DFT results

At the r2SCAN+SOC level, the LaGa₃Al(100) surface (I4mm) (film thickness 11.2 Å) (remark: doubtful: it includes the strain energy of another functional's geometry) shows a surface energy per unit area of 0.7 J/m².

At the DFT-r2SCAN level, Sb replacing Te (SbTe) (next to 4 Ag and 2 Bi) in Ag₃BiTe₄ (C2/m) (1 in every 12 substituted) shows a substitution energy of 0.6 eV.